{"formula": "hydroxylated bixbyite In2O3(111), with 3.4 bridging OH per nm²", "case": "surface In atom (bonded to 5 O, and to N of the adsorbate; 1.1 Å below the adsorbate-free surface's top heavy atom) beside the adsorbed product of the step O-Sn(NMe2)3* + H2O → O-Sn(NMe2)2(OH)* + HNMe2 (earlier: Sn(NMe2)4 binds at O-H and loses NMe2 as HNMe2), coverage 0.56 per nm²", "xc": "r²SCAN ΔSCF on r²SCAN+rVV10 geometries", "remark": "its lab check passed, but had no case like this; the product may have lower forms", "ΔBE(In 3d5/2) vs. the substrate peak [eV]": 0.09, "initial-state contribution to the In 3d5/2 core-level shift relative to the substrate peak [eV]": 0.08, "screening component of the substrate-referenced indium 3d5/2 binding-energy shift [eV]": 0.01}
{"formula": "the aqueous cleavage of the Si-O bond of SiH3-OH by water (helped by H3PO4)", "case": "3 further explicit waters, etchant at 1 mol/L, associative path", "xc": "ωB97M-V/C-PCM//B3LYP-D4", "remark": "this method missed its lab check; in ωB97M-V/SMD it lies below a neighboring minimum, so is no barrier from that side", "Gibbs free energy of the first transition state (Si-O bond formation and H transfer) relative to the separated reactants at 25 °C [kJ/mol]": 51.2, "free-energy change from the separated reactants to the second transition state (Si–O bond scission accompanied by hydrogen transfer) at 25 °C [kJ/mol]": 49.0}
{"formula": "InGaZnO4 (R3m) with Ce on 6.25% of the Ga sites (7.7×10²⁰ cm⁻³)", "case": "crystal with Ga and Zn in separate layers, periodic array of neutral dopants, at the undoped r2SCAN lattice, no spin-orbit coupling", "xc": "r²SCAN", "remark": "not checked against measurements; its carriers are neither clearly free nor bound", "ΔE_V on doping (host-core aligned) [eV]": 0.002, "spectral weight P_Km(k) of the valence band edge state [%]": 96, "Ce character at the top of the valence band [%]": 0.1, "difference in valence band edge energy between spin channels (minority minus majority) [eV]": 0.001, "CBM shift upon doping, with host-core alignment [eV]": 0.068, "retained spectral weight at the conduction band minimum (CBM) [%]": 86}
{"formula": "Si(110) with one chemisorbed hydrogen atom on every atop site", "case": "one impact of a neutral 25 eV Ar atom, incident along the surface normal, on a trajectory passing 1.30 Å from the H atom 1.2 Å above the top and 1.31 Å from the Si atom at the top, substrate at 0 K", "xc": "r²SCAN molecular dynamics", "remark": "one trajectory, not a mean", "final E_k(remaining atoms) at t = 435 fs [eV]": 6.92, "potential-energy increase ΔE_p in the final frame, at 435 fs [eV]": 11.26, "dissipated energy E_diss from damping that mimics the surrounding solid (end of run, 435 fs) [eV]": 4.92}
{"formula": "Ge-Ge bond of the germanium cluster model GeH(GeH3)(OH)-GeH3 undergoing oxidation by H2O2 plus NH3 in aqueous solution", "case": "3 extra explicit H2O, preassociated etchant at 1 mol/L, concerted oxidation", "xc": "r²SCAN-D4/SMD//B3LYP-D4", "remark": "this method missed its lab check; ωB97M-V's barriers for Ge and SiGe are far above those from measured etch rates", "Δ‡G at 25 °C (greatest increase from the reactants or any preceding local minimum) [kJ/mol]": 68.7, "log10 of the per-bond transition state theory rate in s⁻¹ at 25 °C with 1 M preformed etchant complex": 0.8}
{"formula": "the reaction Ru(acac)2(CO)2* → Ru(CH3C(O)CHC(CH2)O)(acac)(CO)2* + H* on Ru(10-15) precovered with 5.9 NH per nm²", "case": "1.69 nm² cell, acac: acetylacetonate", "xc": "r²SCAN+rVV10//rev-vdW-DF2", "remark": "the same calculation in rev-vdW-DF2 missed its lab check on clean surfaces' barriers; the search may have missed a lower arrangement of the layer; it binds differently on the clean surface", "E_TS(covered) − E_TS(clean), both relative to the gas phase [eV]": 1.89}
{"formula": "the reaction Ti(CH3)2Cp2* → Ti(cyclo[CCHCHCHCH])(CH3)2(Cp)* + H* on Si-terminated C54-TiSi2(111) precovered with 2.8 (Cp) per nm²", "case": "1.82 nm² cell", "xc": "rev-vdW-DF2", "remark": "the surface itself rearranges", "length of the breaking C-H bond in the transition state [Å]": 1.41, "magnitude of the TS imaginary frequency with the slab atoms held fixed [1/cm]": 670, "transition-state net Bader charge of the adsorbate [e]": -1.02, "ZPE difference between transition state and initial state [eV]": -0.12}
{"formula": "zinc-blende SiGe", "sg": "F-43m", "case": "Cu on Si's site, an ordered alloy, net spin 1 μB at charge 0 and 0 μB at charge -1", "xc": "DD-r²SCAN", "remark": "the spin is unsure; a lower electronic state was found; such values missed their lab check", "effective phonon energy at charge 0, 0/-1 configuration coordinate [meV]": 9, "ΔE_rel at q = -1, initial geometry q = 0 [eV]": 0.21, "Huang–Rhys factor on the q = -1 potential energy surface, starting from the q = 0 structure": 16, "effective phonon energy at charge -1, 0/-1 configuration coordinate [meV]": 13, "free-to-bound emission linewidth at 0 K (electron capture in charge state 0) [eV]": 0.10}